First-principles data

Crystal, Method, Remark, Result
Sc₂O₂S (0001) covered by YB₄ (100), r2SCAN+rVV10, this method failed a lab check: work of separation, work of separation 0.96 J/m²
ZrCl₂ (0001) covered by ZrMo₂ (111), r2SCAN+rVV10, this method failed a lab check: work of separation, work of separation 0.54 J/m²
SrTa₄O₁₁ (112̄2) covered by BaMg₂P₂ (101̄1), r2SCAN+rVV10, -, work of separation 0.92 J/m²; shortest distance across 1.93 Å; interface dipole -0.65 eV
AgAuF₄ (101) covered by Au (100), r2SCAN+rVV10, this method failed a lab check: work of separation, work of separation 1.17 J/m²
Co (0001)/O-terminated PdCoO₂ (0001) interface, r2SCAN+rVV10, -, work of separation 3.34 J/m²; work of adhesion (at most twice the metal's surface energy) 3.34 J/m²; contact angle 72 degrees; spacing 1.83 Å
Mg (0001)/Ti-terminated Ti₂AlN (0001) interface, r2SCAN+rVV10, -, work of separation 2.67 J/m²; work of adhesion (at most twice the metal's surface energy) 1.33 J/m²; contact angle 0 degrees; spacing 2.56 Å
P21/m Pt6Si5(001) on P-6m2 InSe(0001), r2SCAN+rVV10, this method failed a lab check: work of separation, work of separation 0.59 J/m²
PrCuS₂ (011) covered by MgGeO₃ (110), r2SCAN+rVV10, -, work of separation 1.00 J/m²; shortest distance across 2.38 Å; interface dipole -0.48 eV
InN (101̄0) covered by Sr₂PdO₃ (001), r2SCAN+rVV10, -, work of separation 1.18 J/m²; shortest distance across 2.21 Å; interface dipole -2.43 eV
K (110)/TaB (111) interface, r2SCAN+rVV10, -, work of separation 1.07 J/m²; work of adhesion (at most twice the metal's surface energy) 0.26 J/m²; contact angle 0 degrees; spacing 2.59 Å
hexagonal MoS₂ (0001) covered by Ti (101̄1), r2SCAN+rVV10, this method failed a lab check: work of separation, work of separation 2.64 J/m²
Re (0001)/GaN (112̄0) interface, r2SCAN+rVV10, this method failed its lab check, work of separation 2.37 J/m²; work of adhesion (at most twice the metal's surface energy) 2.37 J/m²; contact angle 105 degrees